We ran r2SCAN on interstitial N (Nᵢ) in ordered Hf₀.₅Zr₀.₅O₂ (P2₁) (ordered alloy) (remark: the spin is unsure; a lower state may be missing) and found that its local moment on the N atom (charge +2, in its PAW sphere) is 0.43 μB.